Computed values

formula, system, theory, remark, "r_max(Ir–C), adsorbate-internal bonds [Å]"
Ir(acac)(CO)₂ adsorbed on the (211) surface of Ir precovered by O at 7.7 per nm², "1.82 nm² cell, acac: acetylacetonate", rev-vdW-DF2, an adsorbed state may be short-lived; it may split as it lands, 2.12